{"formula": "Ba3SbBO3", "sg": "P63/mmc", "xc": "r²SCAN+rVV10", "electron mass (in the ab plane) [m_e]": 2.1, "electron mass (along c) [m_e]": 0.64}
{"formula": "RbCoC4O4", "sg": "C2/c", "xc": "r²SCAN", "electron mass (along b) [m_e]": 6.0, "electron mass (at 4° from c) [m_e]": 14}
{"formula": "K2Cd(SeCN)4·2H2O", "sg": "C2/c", "xc": "r²SCAN+rVV10", "electron mass (at 12° from c) [m_e]": 0.69, "electron mass (along b) [m_e]": 0.91, "electron mass (at 12° from the normal to the bc plane) [m_e]": 1.4}
{"formula": "K2NaOCl", "sg": "Amm2", "xc": "r²SCAN+rVV10", "electron mass (along a) [m_e]": 0.43, "electron mass (along b) [m_e]": 0.44, "electron mass (along c) [m_e]": 0.44}